DFT results

HSE06 on r2SCAN geometries predicts that an O atom (bonded to 2 In and 2 Zn; 3.12 Å from the defect) at an O vacancy (charge 0; the missing O was bonded to 1 In and 2 Zn; nearest metals Zn at 1.4 Å, In at 1.7 Å, Zn at 1.8 Å, In at 3.2 Å and Zn at 3.5 Å) in a-InGaZnO4 (cooling rate 270 K/ps) (remark: such values missed their lab check; a learned potential made the glass; the structure isn't a minimum in HSE06) has an electric quadrupole coupling constant C_Q of the O-17 nucleus of 3.37 MHz.